## amorphous InGaZnO₄, interstitial H (charge 0; as H on metal; nearest metals Zn at 1.9 Å, In at 2.7 Å, Ga at 2.9 Å, Ga at 3.2 Å and In at 3.2 Å)
HSE06 on r²SCAN geometries results
remark: not checked against measurements; a learned potential made the glass; the structure isn't a minimum in HSE06; this form is never the stable one in HSE06
root-mean-square width of the entire electron spin resonance spectrum arising from indium, gallium and hydrogen hyperfine interactions: 22.0 mT
standard deviation of the full EPR spectrum due to In, Ga and H hyperfine splittings excluding the largest-contributing nucleus: 7.7 mT
effective fraction of the ~170-atom cell over which the spin is delocalised (participation ratio): 0.022

## amorphous indium gallium oxide with an atomic In:Ga ratio of 1:1, O vacancy holding one H (charge 0; as H on metal; the missing O was bonded to 3 In; nearest metals In at 1.9 Å, In at 2.1 Å, Ga at 3.2 Å, In at 3.3 Å and In at 3.5 Å)
HSE06 on r²SCAN geometries results
remark: not checked against measurements; a learned potential made the glass; it may ionize in a larger cell; this form is never the stable one in HSE06
root-mean-square width of the entire electron spin resonance spectrum arising from indium, gallium and hydrogen hyperfine interactions: 857.9 mT
standard deviation of the full EPR spectrum due to In, Ga and H hyperfine splittings excluding the largest-contributing nucleus: 16.2 mT
effective fraction of the ~180-atom cell over which the spin is delocalised (participation ratio): 0.019

## amorphous Ga₂O₃, O vacancy holding one H (charge 0; as H on metal; the missing O was bonded to 3 Ga; nearest metals Ga at 1.8 Å, Ga at 1.8 Å, Ga at 2.5 Å, Ga at 3.1 Å and Ga at 3.4 Å)
LAK on r²SCAN geometries results
remark: not checked against measurements; a learned potential made the glass; this form is never the stable one in HSE06
root-mean-square width of the entire electron spin resonance spectrum arising from indium, gallium and hydrogen hyperfine interactions: 110.0 mT
standard deviation of the full EPR spectrum due to In, Ga and H hyperfine splittings excluding the largest-contributing nucleus: 14.7 mT
effective fraction of the ~180-atom cell over which the spin is delocalised (participation ratio): 0.034

## amorphous In-Ga-Zn-O (In:Ga:Zn = 4:2:3), O vacancy (charge +1; the missing O was bonded to 2 In and 1 Ga; nearest metals Ga at 1.7 Å, In at 2.0 Å, In at 2.1 Å, In at 3.1 Å and Ga at 3.2 Å)
HSE06 on r²SCAN geometries results
remark: not checked against measurements; a learned potential made the glass; this form is never the stable one in HSE06
root-mean-square width of the entire electron spin resonance spectrum arising from indium, gallium and hydrogen hyperfine interactions: 135.1 mT
standard deviation of the full EPR spectrum due to In, Ga and H hyperfine splittings excluding the largest-contributing nucleus: 74.4 mT
effective fraction of the ~170-atom cell over which the spin is delocalised (participation ratio): 0.080

## amorphous In-Ga-Zn-O (In:Ga:Zn = 2:3:1), O vacancy (charge +1; the missing O was bonded to 3 In; nearest metals In at 1.7 Å, In at 2.2 Å, In at 2.3 Å, Ga at 3.1 Å and Zn at 3.4 Å)
HSE06 on r²SCAN geometries results
remark: not checked against measurements; a learned potential made the glass; this form is never the stable one in HSE06
root-mean-square width of the entire electron spin resonance spectrum arising from indium, gallium and hydrogen hyperfine interactions: 310.0 mT
standard deviation of the full EPR spectrum due to In, Ga and H hyperfine splittings excluding the largest-contributing nucleus: 54.7 mT
effective fraction of the ~170-atom cell over which the spin is delocalised (participation ratio): 0.041

## amorphous In-Ga-Zn oxide (In:Ga:Zn = 1:3:2), O vacancy (charge +1; the missing O was bonded to 1 In, 1 Ga and 2 Zn; nearest metals Ga at 1.6 Å, Zn at 1.8 Å, In at 2.6 Å, Zn at 2.8 Å and Ga at 3.4 Å)
HSE06 on r²SCAN geometries results
remark: not checked against measurements; a learned potential made the glass; this form is never the stable one in HSE06
root-mean-square width of the entire electron spin resonance spectrum arising from indium, gallium and hydrogen hyperfine interactions: 84.0 mT
standard deviation of the full EPR spectrum due to In, Ga and H hyperfine splittings excluding the largest-contributing nucleus: 4.3 mT
effective fraction of the ~170-atom cell over which the spin is delocalised (participation ratio): 0.032

## amorphous In-Ga-Zn-O (In:Ga:Zn = 3:1:2), interstitial H (charge 0; with a neutral H atom or a hole on O)
r²SCAN results
remark: not checked against measurements; a learned potential made the glass; such forms are almost never the stable ones; most sites ionize in HSE06
average overall EPR linewidth (standard deviation) from In, Ga and H hyperfine interactions for 9 sites: 21.9 mT
rms width of the whole ESR spectrum from In, Ga and H hyperfine splittings (smallest of 9 sites): 12.9 mT
total In, Ga and H hyperfine broadening of the ESR signal (1σ), highest of 9 sites: 31.8 mT
site-to-site scatter (1σ, 9 sites) in the standard deviation of the entire EPR pattern arising from In, Ga and H hyperfine interactions: 7.1 mT

## amorphous In-Ga-Zn oxide (In:Ga:Zn = 1:1:4), interstitial H (charge 0; as H on metal; nearest metals Zn at 1.8 Å, Zn at 2.0 Å, In at 2.4 Å, Zn at 2.6 Å and In at 3.0 Å)
r²SCAN results
remark: not checked against measurements; a learned potential made the glass; the structure isn't a minimum in HSE06; this form is never the stable one in HSE06
root-mean-square width of the entire electron spin resonance spectrum arising from indium, gallium and hydrogen hyperfine interactions: 12.2 mT
standard deviation of the full EPR spectrum due to In, Ga and H hyperfine splittings excluding the largest-contributing nucleus: 6.3 mT
effective fraction of the ~160-atom cell over which the spin is delocalised (participation ratio): 0.054

## amorphous In-Ga-Zn-O (In:Ga:Zn = 1:4:1), O vacancy (charge +1; the missing O was bonded to 3 Ga; nearest metals Ga at 1.8 Å, Ga at 2.0 Å, Ga at 2.2 Å, Zn at 2.9 Å and Ga at 2.9 Å)
r²SCAN results
remark: not checked against measurements; a learned potential made the glass; it may ionize in a larger cell; this form is never the stable one in HSE06
root-mean-square width of the entire electron spin resonance spectrum arising from indium, gallium and hydrogen hyperfine interactions: 81.5 mT
standard deviation of the full EPR spectrum due to In, Ga and H hyperfine splittings excluding the largest-contributing nucleus: 21.5 mT
effective fraction of the ~170-atom cell over which the spin is delocalised (participation ratio): 0.043

## amorphous indium zinc oxide with an atomic In:Zn ratio of 1:3, interstitial H (charge 0; as H on metal; nearest metals Zn at 1.7 Å, Zn at 2.0 Å, Zn at 2.2 Å, Zn at 2.7 Å and Zn at 2.8 Å)
LAK on r²SCAN geometries results
remark: not checked against measurements; a learned potential made the glass; the structure isn't a minimum in HSE06; this form is never the stable one in HSE06
root-mean-square width of the entire electron spin resonance spectrum arising from indium, gallium and hydrogen hyperfine interactions: 15.1 mT
standard deviation of the full EPR spectrum due to In, Ga and H hyperfine splittings excluding the largest-contributing nucleus: 4.6 mT
effective fraction of the ~150-atom cell over which the spin is delocalised (participation ratio): 0.048

## amorphous indium gallium oxide with an atomic In:Ga ratio of 1:2, O vacancy (charge +1; the missing O was bonded to 1 In and 3 Ga; nearest metals Ga at 2.1 Å, In at 2.1 Å, Ga at 2.2 Å, Ga at 2.4 Å and Ga at 3.2 Å)
r²SCAN results
remark: not checked against measurements; a learned potential made the glass; it may ionize in a larger cell; this form is never the stable one in HSE06
root-mean-square width of the entire electron spin resonance spectrum arising from indium, gallium and hydrogen hyperfine interactions: 431.0 mT
standard deviation of the full EPR spectrum due to In, Ga and H hyperfine splittings excluding the largest-contributing nucleus: 20.0 mT
effective fraction of the ~180-atom cell over which the spin is delocalised (participation ratio): 0.039

## amorphous In-Ga-Zn oxide (In:Ga:Zn = 1:2:1), O vacancy holding one H (charge 0; as H on metal; the missing O was bonded to 1 In and 2 Ga; nearest metals Ga at 1.9 Å, Ga at 1.9 Å, Zn at 3.0 Å, Ga at 3.1 Å and Ga at 3.2 Å)
LAK on r²SCAN geometries results
remark: not checked against measurements; a learned potential made the glass; this form is never the stable one in HSE06
root-mean-square width of the entire electron spin resonance spectrum arising from indium, gallium and hydrogen hyperfine interactions: 560.1 mT
standard deviation of the full EPR spectrum due to In, Ga and H hyperfine splittings excluding the largest-contributing nucleus: 37.3 mT
effective fraction of the ~170-atom cell over which the spin is delocalised (participation ratio): 0.037

## amorphous Ga-Zn oxide (Ga:Zn = 1:1), O vacancy (charge +1; the missing O was bonded to 2 Ga and 1 Zn; nearest metals Ga at 1.7 Å, Ga at 1.9 Å, Zn at 2.6 Å, Zn at 2.8 Å and Ga at 3.3 Å)
LAK on r²SCAN geometries results
remark: not checked against measurements; a learned potential made the glass; it may ionize in a larger cell; this form is never the stable one in HSE06
root-mean-square width of the entire electron spin resonance spectrum arising from indium, gallium and hydrogen hyperfine interactions: 58.8 mT
standard deviation of the full EPR spectrum due to In, Ga and H hyperfine splittings excluding the largest-contributing nucleus: 9.4 mT
effective fraction of the ~160-atom cell over which the spin is delocalised (participation ratio): 0.049

## amorphous gallium zinc oxide with an atomic Ga:Zn ratio of 2:1, interstitial H (charge 0; as H on metal; nearest metals Zn at 1.8 Å, Zn at 1.9 Å, Zn at 2.8 Å, Zn at 3.1 Å and Ga at 3.3 Å)
LAK on r²SCAN geometries results
remark: not checked against measurements; a learned potential made the glass; this form is never the stable one in HSE06
root-mean-square width of the entire electron spin resonance spectrum arising from indium, gallium and hydrogen hyperfine interactions: 16.8 mT
standard deviation of the full EPR spectrum due to In, Ga and H hyperfine splittings excluding the largest-contributing nucleus: 0.8 mT
effective fraction of the ~170-atom cell over which the spin is delocalised (participation ratio): 0.030

## amorphous In-Ga oxide (In:Ga = 1:5), O vacancy holding one H (charge 0; as H on metal; the missing O was bonded to 3 Ga; nearest metals Ga at 1.6 Å, Ga at 1.9 Å, Ga at 2.3 Å, Ga at 3.4 Å and Ga at 3.6 Å)
LAK on r²SCAN geometries results
remark: not checked against measurements; a learned potential made the glass; this form is never the stable one in HSE06
root-mean-square width of the entire electron spin resonance spectrum arising from indium, gallium and hydrogen hyperfine interactions: 131.9 mT
standard deviation of the full EPR spectrum due to In, Ga and H hyperfine splittings excluding the largest-contributing nucleus: 7.1 mT
effective fraction of the ~180-atom cell over which the spin is delocalised (participation ratio): 0.023

## amorphous gallium zinc oxide with an atomic Ga:Zn ratio of 1:5, O vacancy holding one H (charge 0; as H on metal; the missing O was bonded to 1 Ga and 3 Zn; nearest metals Ga at 1.7 Å, Zn at 2.0 Å, Zn at 2.0 Å, Zn at 2.2 Å and Zn at 3.1 Å)
LAK on r²SCAN geometries results
remark: not checked against measurements; a learned potential made the glass; this form is never the stable one in HSE06
root-mean-square width of the entire electron spin resonance spectrum arising from indium, gallium and hydrogen hyperfine interactions: 64.1 mT
standard deviation of the full EPR spectrum due to In, Ga and H hyperfine splittings excluding the largest-contributing nucleus: 1.5 mT
effective fraction of the ~150-atom cell over which the spin is delocalised (participation ratio): 0.050